{"compound": "A-La2O3", "system": "Si dopant on a La site, in the q = -1 charge state", "method": "r²SCAN", "remark": "such values missed their lab check", "O 1s binding energy shift from the defect-free crystal in the initial-state approximation, for one atom 3.9 Å from the defect centre (lower value of 2 site types at this distance) [eV]": -0.38, "O 1s BE(defective) − BE(pristine), initial state only, single atom, higher-valued of 2 kinds of site at 3.9 Å from the defect centre [eV]": -0.10}
{"compound": "α-quartz SiO2", "space_group": "No. 154", "system": "H interstitial defect paired with a C dopant on an O site, charge 0, spin 1/2, about C1 symmetry, nucleus: C with 1 H at 1.08 Å and 2 Si at 1.80 Å, part of the defect and with the most spin", "method": "HSE", "¹³C hyperfine A-tensor eigenvalue closest to zero [MHz]": -7.10, "intermediate-magnitude principal value of the ¹³C hyperfine tensor [MHz]": -7.24, "largest-magnitude principal component of the carbon-13 HFC tensor [MHz]": 210, "core polarisation term of the ¹³C isotropic HFCC [MHz]": -82.6}
{"compound": "gaseous CHCCCH", "method": "PBE0-D3(BJ)", "distance between bonded C and H atoms [angstrom]": 1.06, "shortest C-C bond length [angstrom]": 1.200, "upper end of the C-C bond length range [angstrom]": 1.36}
{"compound": "reaction CHCHC* → C2H2* + C* on Ni/Si-terminated NiSi(010) (axes b < a < c)", "method": "harmonic transition-state theory on rev-vdW-DF2", "remark": "this method missed its lab check on barriers; the barrier may be too low, as DFT didn't follow the whole path", "log10 k_f(200 °C) in s⁻¹": -0.5, "log10 k_f(300 °C) in s⁻¹": 1.9, "log10 k_f(400 °C) in s⁻¹": 3.6, "log10 of the backward rate constant in site⁻¹ s⁻¹ at 300 °C and unit coverages": 5.6}
{"compound": "cerium-doped HfO2, orthorhombic, space group Pbcn (No. 60), 6.25% cation-site doping", "system": "polar-phase (111) in-plane lattice, ε_∥ = +2%, this phase in its lowest-energy epitaxial orientation, single quasirandom Hf30Ce2O64 supercell", "method": "LDA", "remark": "not checked against measurements", "shortest cell edge in the pseudocubic setting [angstrom]": 4.998, "intermediate pseudocubic lattice parameter [angstrom]": 5.158, "longest pseudocubic lattice constant [angstrom]": 5.456}
{"compound": "bare ruthenium(0001)", "system": "reaction Ru(EtCp)(dmpd) → C14H19Ru* + H* (by C-H scission; Ru(EtCp)(dmpd) = (2,4-dimethylpentadienyl)(ethylcyclopentadienyl)ruthenium) at a full inhibitor layer of bis(dimethylamino)dimethylsilane (bound by SiMe2(NMe2)2 → SiC6H17N2* + ½ H2; 1.9 per nm²), cell footprint 1.57 nm²", "method": "r²SCAN+rVV10", "remark": "not checked against measurements; the inhibitors move aside, over an unknown barrier", "reaction energy to the adsorbed products, relative to the separated reactants [eV]": -0.45}
{"compound": "gas-phase electron-impact dissociative ionization SnH2(OH2) + e⁻ → SnH2⁺ (weakly bound complex) + H2O + 2e⁻", "method": "CCSD(T)//ωB97X-D3(BJ)", "remark": "not checked against measurements", "0 K thermochemical threshold energy [eV]": 8.19}
{"compound": "bare Mo(110) versus β-Si3N4(0001) with 6.0 OH and 6.0 NH per nm²", "system": "initial uptake of MoO2Cl2 after the inhibitor (dimethylamino)trimethylsilane (100 Pa; a full layer wherever it stays), precursor at 10 Pa", "method": "transition-state theory on optB88-vdW//r²SCAN+rVV10 (no better than guessing on published processes)", "remark": "r2SCAN+rVV10 missed its lab check on sticking probabilities; first steps on ideal surfaces, not a film's selectivity; the slab has a lower form; this approach missed its lab check on selectivity; uptake on Mo(110) may be too high; uptake on hydroxylated Si3N4 is rough", "orders of magnitude in uptake-rate ratio, Mo(110) over hydroxylated Si3N4, at 250 °C": 12.0, "orders of magnitude in uptake-rate ratio, Mo(110) over hydroxylated Si3N4, at 400 °C": 10.3, "orders of magnitude in uptake-rate ratio, Mo(110) over hydroxylated Si3N4, at 550 °C": 9.1}
{"compound": "the reaction MoCp(CO)2(NO)(g) → Mo(s) + 3/2 C2H2(g) + HCN(g) + 3 CO(g) + 1/2 H2(g)", "method": "CCSD(T) with measured sublimation enthalpies", "ΔH(298 K) of reaction [eV]": 3.63}
{"compound": "Si2N2O", "space_group": "Cmc21", "system": "vacancy of Si, charge +1, spin 1/2, about C1 symmetry, nucleus: N with 2 N at 1.29 to 1.31 Å, part of the defect, 2.8 Å from the atom with the most spin", "method": "r²SCAN on HSE06 geometries", "remark": "the state is in doubt", "¹⁴N quadrupole coupling constant e²qQ/h [MHz]": -6.44, "N↑ − N↓ in the atom's Voronoi cell [electrons]": 0.002}
{"compound": "cubic zinc-blende ZnO with 25% of the cations substituted by Na and 25% by Ga", "system": "σ = 0, single SQS configuration, Zn24Na12Ga12O48", "method": "r²SCAN+rVV10", "remark": "not checked against measurements", "lattice parameter a [angstrom]": 4.621}
{"compound": "homogeneous gas reaction in which HfF4 and TiCl4 swap ligands to yield HfClF3 and TiCl3F", "method": "CCSD(T)//ωB97X-D3(BJ)", "remark": "not checked against measurements", "ΔH_r(T = 298 K) [kJ mol⁻¹]": 5.5}
{"compound": "HF-mediated Si–O bond scission in the SiO2 model cluster Si(OSiH3)(OH)F-OSiH3 in water", "system": "extra explicit waters: 3, etchant: 1 M, mechanism: associative", "method": "ωB97M-V/C-PCM//B3LYP-D4", "remark": "this method missed its lab check; the change with temperature is unreliable", "lg(k/s⁻¹) per bond from Eyring theory at 80 °C and c(etchant) = 1 mol/L": 3.6}
{"compound": "TiAl3", "space_group": "I4/mmm", "system": "slip by 1/2[11-1] on (112), between atomic planes 2.29 Å apart", "method": "PBEsol on r²SCAN geometries", "remark": "not checked against measurements", "γ_usf with in-plane atomic positions held fixed and relaxation along the plane normal [mJ/m²]": 1518}
{"compound": "gas-phase reaction Mo(NtBu)2(OiPr)2 → Mo(NtBu)2H(OiPr) + Me2CO", "method": "r²SCAN-D4//PBE0-D3(BJ)", "remark": "not checked against measurements; the saddle lies below the separated products", "ΔH‡_298K for a single step [kJ mol⁻¹]": 144.7}
{"compound": "gas-phase reaction MoOF4 + Si(NH2)(OSiH3)3 → MoO(NH2)F3 + SiF(OSiH3)3", "system": "second reactant: a molecular model of an amino group on oxide; surface modeled: silicon oxynitride", "method": "PBE0-D3(BJ)//ωB97X-D3(BJ)", "remark": "not checked against measurements", "enthalpy of activation at 298 K (singlet pathway, from separated reactants) [kJ mol⁻¹]": -12.5}